Simulation summary

| Crystal | Space group | System | Functional | Remark | Electron effective mass m* [m₀] |
|---|---|---|---|---|---|
| Bi4 Sn1 Te7 | P3̄m1, No. 164 | - | rev-vdW-DF2 | - | 0.11 |
| brannerite-type ThTi₂O₆ | - | - | LAK | doubtful | 2.04 |
| B1 N4 Sc3 | Pm, No. 6 | at a pressure of 3 GPa | PBEsol | - | 0.86 |
| La1 Rb1 S2 | R3̄m, No. 166 | +0.8% [0001] uniaxial strain | PBEsol | - | 0.64 |
| Ga4 In4 S3 Se5 | P3m1, No. 156 | +4.5% [11̄00]/[0001] shear strain | PBE+D3(BJ) | - | 0.12 |
| Hf1 N4 Si2 | P2₁/m, No. 11 | - | GFN1-xTB (tight binding) | doubtful | 5.16 |
| Ga1 N3 Sc2 | P3̄m1, No. 164 | +2.4% equibiaxial strain in (0001) | PBEsol | - | 0.40 |
| As1 Cd1 P1 Rb4 | R3m, No. 160 | - | PBEsol | - | 0.24 |
| Hf1 O4 Zr1 | P4̄m2, No. 115 | - | PBE | - | 0.88 |
| Zr3Si3N8 | C2 | - | PBEsol | - | 0.66 |
| NaGeI3 | P21/m | - | PBE | - | 0.45 |
| Bi1 Nb1 O4 | Cmmm, No. 65 | - | WC | - | 0.55 |
| Al4 S1 Se3 | P3m1, No. 156 | - | PBE+D3(BJ) | - | 0.69 |
| cubic perovskite CsCaF₃ | Pm3̄m, No. 221 | - | PBEsol | - | 0.44 |
| BaTiTe2H2 | Pmm2 | - | PBE | doubtful: the gap is so narrow that the bands may be inverted | 0.61 |
| Sc2TaNbO8 | Immm | - | PBEsol | - | 0.89 |